Within r2SCAN+rVV10 on rescaled PBEsol geometries, the densely packed, square-faceted A step on the (111) facet of cubic Co [No. 225] (no reconstruction, monolayer-high, from the (223) vicinal surface with 9.9 Å wide terraces) (remark: this method missed its lab check) is found to have a formation energy per step-edge period of 422 meV and a step energy per unit length of 170.2 meV/Å.